Compound & Symmetry & Case & Method & Remark & Result \\
\hline
ordered Hf₀.₅Zr₀.₅N & C2/m, no. 12 & (010) slab, 7.9 Å thick film & vdW-DF-cx & - & density of states N(E) averaged over approximately EF ± 0.2 eV 0.583 states/eV per atom \\
ordered NiSe₀.₅Te₀.₅ & P4mm, no. 99 & - & PBE+D3(BJ) & - & density of states N(E) averaged over approximately EF ± 0.2 eV 0.908 states/eV per atom; mean Fermi velocity ⟨vF⟩ 3.612 10⁵ m/s; shear modulus (VRH average) 31.14 GPa; Young's modulus (Voigt–Reuss–Hill average) 78.63 GPa; C11 105.5 GPa; C12 46.33 GPa \\
ZrMoS₄ & Cm, no. 8 & - & GGA-PBE & - & density of states N(E) averaged over approximately EF ± 0.2 eV 0.571 states/eV per atom \\
ZrPtGe2 & Pmn21 & (100) surface, 4.1 Å film & r2SCAN meta-GGA & - & density of states N(E) averaged over approximately EF ± 0.2 eV 0.447 states/eV per atom \\
TiSi & - & (010) film, roughly 8 angstroms thick & r2SCAN meta-GGA & - & density of states N(E) averaged over approximately EF ± 0.2 eV 0.737 states/eV per atom \\
Mn₃Ir & - & (0001) film, roughly 8 angstroms thick & GGA-PBE & - & density of states N(E) averaged over approximately EF ± 0.2 eV 1.238 states/eV per atom \\
hcp Cu & - & (0001) slab, 22.7 Å thick film & DFT-LDA & - & density of states N(E) averaged over approximately EF ± 0.2 eV 0.307 states/eV per atom \\
CoNiSi₂ & Pmm2, no. 25 & (110) slab, 8.6 Å thick film & DFT-LDA & - & density of states N(E) averaged over approximately EF ± 0.2 eV 0.550 states/eV per atom; largest on-site spin moment 0.000 Bohr magnetons \\
SrFe₂As₂ & I4/mmm, no. 139 & - & r2SCAN meta-GGA & doubtful & density of states N(E) averaged over approximately EF ± 0.2 eV 0.580 states/eV per atom \\
L12 PtCu₃ & - & - & GGA-PBE & - & density of states N(E) averaged over approximately EF ± 0.2 eV 0.427 states/eV per atom \\
ordered Zr₀.₅Ti₀.₅Si & Pmn2₁, no. 31 & (100) slab, 5.6 Å thick film & GGA-PBEsol & - & density of states N(E) averaged over approximately EF ± 0.2 eV 0.524 states/eV per atom \\
WGeSi & I4mm & (110) surface, 11.5 Å film & rSCAN & - & density of states N(E) averaged over approximately EF ± 0.2 eV 0.555 states/eV per atom \\
Fe3CoPdNi & Amm2 & - & r²SCAN+rVV10 & - & density of states N(E) averaged over approximately EF ± 0.2 eV 0.857 states/eV per atom; spin polarization ratio near the Fermi energy -68.34 %; largest on-site spin moment 3.134 Bohr magnetons \\
bcc Fe & Im3̄m, no. 229 & (110) slab, 11.8 Å thick film & r2SCAN meta-GGA & - & density of states N(E) averaged over approximately EF ± 0.2 eV 0.813 states/eV per atom; spin polarization ratio near the Fermi energy -65.94 %; largest on-site spin moment 2.816 Bohr magnetons \\
RhCo & R3̄m, no. 166 & (101̄0) slab, 3.8 Å thick film & GGA-PBE & - & density of states N(E) averaged over approximately EF ± 0.2 eV 1.579 states/eV per atom; spin polarization ratio near the Fermi energy -45.85 %; largest on-site spin moment 2.100 Bohr magnetons \\
FeRu & P4/mmm & (110) surface, 5.4 Å film & DFT-LDA & doubtful & density of states N(E) averaged over approximately EF ± 0.2 eV 2.098 states/eV per atom \\
Nb₄PBr & P4mm, no. 99 & (110) slab, 9.5 Å thick film & GGA-PBE & - & density of states N(E) averaged over approximately EF ± 0.2 eV 0.721 states/eV per atom \\
Zr₂Ir & I4/mcm, no. 140 & (101) slab, 4.3 Å thick film & r2SCAN meta-GGA & - & density of states N(E) averaged over approximately EF ± 0.2 eV 1.157 states/eV per atom \\
RuIr & P-6m2 & - & GGA-PBEsol & - & density of states N(E) averaged over approximately EF ± 0.2 eV 0.866 states/eV per atom; mean Fermi velocity ⟨vF⟩ 5.603 10⁵ m/s \\
Ni₃Fe & - & (111) film, roughly 8 Å in thickness, outermost Ni sites occupied by Pd & GGA-PBEsol & doubtful & density of states N(E) averaged over approximately EF ± 0.2 eV 0.745 states/eV per atom; spin polarization ratio near the Fermi energy -51.65 % \\
MnNiTe₂ & P3̄m1, no. 164 & - & WC & - & density of states N(E) averaged over approximately EF ± 0.2 eV 0.509 states/eV per atom; mean Fermi velocity ⟨vF⟩ 4.469 10⁵ m/s; spin polarization ratio near the Fermi energy 34.21 %; largest on-site spin moment 3.852 Bohr magnetons \\
Ir₂Ni & - & (0001) film, approx. thickness: 13 Å, orientation: {111} (parent cubic basis), substitution: Rh for outermost Ir & LDA (VWN) & - & density of states N(E) averaged over approximately EF ± 0.2 eV 1.708 states/eV per atom; spin polarization ratio near the Fermi energy -17.70 %; largest on-site spin moment 0.490 Bohr magnetons \\
HfNbC₂ & R3̄m, no. 166 & (112̄0) slab, 9.7 Å thick film & GGA-PBE & - & density of states N(E) averaged over approximately EF ± 0.2 eV 0.377 states/eV per atom \\
NaSn2 & Fmmm & - & GGA-PBE & - & density of states N(E) averaged over approximately EF ± 0.2 eV 0.420 states/eV per atom; mean Fermi velocity ⟨vF⟩ 9.376 10⁵ m/s \\
ordered Hf₀.₅Ti₀.₅Ge₀.₅Si₁.₅ & C2, no. 5 & - & GGA-PBE & - & density of states N(E) averaged over approximately EF ± 0.2 eV 0.346 states/eV per atom \\
PdNiGe & Amm2, no. 38 & (010) slab, 5.5 Å thick film & r2SCAN meta-GGA & - & density of states N(E) averaged over approximately EF ± 0.2 eV 0.423 states/eV per atom \\
GaBNSb & P3m1, no. 156 & (112̄0) slab, 5.2 Å thick film & GGA-PBE & - & density of states N(E) averaged over approximately EF ± 0.2 eV 0.141 states/eV per atom \\
PdAg₃ & I4/mmm, no. 139 & - & revPBE & - & density of states N(E) averaged over approximately EF ± 0.2 eV 0.286 states/eV per atom; mean Fermi velocity ⟨vF⟩ 10.23 10⁵ m/s \\
W₂Ta & P3̄m1, no. 164 & (101̄0) slab, 3.9 Å thick film & GGA-PBEsol & - & density of states N(E) averaged over approximately EF ± 0.2 eV 1.224 states/eV per atom \\
La₄BiSb & I4mm, no. 107 & - & r2SCAN meta-GGA & - & density of states N(E) averaged over approximately EF ± 0.2 eV 1.220 states/eV per atom \\
Ni3Sn3Bi & Cm & (010) surface, 8.2 Å film & r2SCAN meta-GGA & - & density of states N(E) averaged over approximately EF ± 0.2 eV 0.638 states/eV per atom \\
AgAl & R3̄m, no. 166 & - & GGA-PBEsol & - & density of states N(E) averaged over approximately EF ± 0.2 eV 0.346 states/eV per atom \\